DFT results

| formula | method | remark | result |
|---|---|---|---|
| amorphous 58.6ZnO–25.1HfO<sub>2</sub>–11.5ZrO<sub>2</sub>–4.7In<sub>2</sub>O<sub>3</sub> (mol%) | r2SCAN+rVV10 | a learned potential made the glass | harmonic phonon specific heat at 100 K 0.178 J/g·K; harmonic phonon specific heat at 150 K 0.255 J/g·K; harmonic phonon specific heat at 200 K 0.314 J/g·K; harmonic phonon specific heat at 250 K 0.356 J/g·K; harmonic phonon specific heat at 300 K 0.386 J/g·K; harmonic phonon specific heat at 400 K 0.424 J/g·K |
| amorphous Ge41Sb7Se28S24 | r2SCAN+rVV10 | a learned potential made the glass | harmonic phonon specific heat at 100 K 0.237 J/g·K; harmonic phonon specific heat at 150 K 0.290 J/g·K; harmonic phonon specific heat at 200 K 0.318 J/g·K; harmonic phonon specific heat at 250 K 0.333 J/g·K; harmonic phonon specific heat at 300 K 0.342 J/g·K; harmonic phonon specific heat at 400 K 0.352 J/g·K |
| amorphous 51In<sub>2</sub>O<sub>3</sub>–32Ga<sub>2</sub>O<sub>3</sub>–17Al<sub>2</sub>O<sub>3</sub> (mol%) | r2SCAN+rVV10 | a learned potential made the glass | harmonic phonon specific heat at 100 K 0.181 J/g·K; harmonic phonon specific heat at 150 K 0.269 J/g·K; harmonic phonon specific heat at 200 K 0.338 J/g·K; harmonic phonon specific heat at 250 K 0.390 J/g·K; harmonic phonon specific heat at 300 K 0.429 J/g·K; harmonic phonon specific heat at 400 K 0.479 J/g·K |
| amorphous Ge31Sb11Te58 | r2SCAN+rVV10 | a learned potential made the glass | harmonic phonon specific heat at 500 K 0.225 J/g·K; harmonic phonon specific heat at 600 K 0.225 J/g·K |